crystal  space group  theory  remark  mean electron mass [electron masses]
ScOCl (scandium oxychloride)  Pmmn  HISS  doubtful  1.19
Pb₄SnTe₅  I4/mmm  PBEsol  -  0.12
Rb2KTa3O9  P3m1  AM05  -  0.44
β-cobalt pyroarsenate  C2/m  r2SCAN  doubtful  7.99